Simulation summary

r²SCAN gives Y5In (space group Cmmm) a total magnetic moment per atom of 0.00 μ_B/atom.
r²SCAN gives CoRh12Pt3 (space group P4/mmm) a total magnetic moment per atom of 0.00 μ_B/atom.
r²SCAN+U predicts that PdCu3Cs2F12 (space group R-3m, rhombohedral) has a total magnetic moment per atom of 0.00 μ_B/atom.
r²SCAN predicts that Pd5Ni (space group P-62m, hexagonal) has a total magnetic moment per atom of 0.44 μ_B/atom.
r²SCAN+U predicts that NaMo3O8 (space group C2/m) has a total magnetic moment per atom of 0.00 μ_B/atom.
r²SCAN gives K3ReF8 (space group P63mc) a total magnetic moment per atom of 0.00 μ_B/atom.
r²SCAN+rVV10 gives VMnTe3 (space group P2_1/m, monoclinic) a total magnetic moment per atom of 1.20 μ_B/atom.
r²SCAN gives ZnNi2Sc8 (space group C2/m, monoclinic) a total magnetic moment per atom of 0.00 μ_B/atom.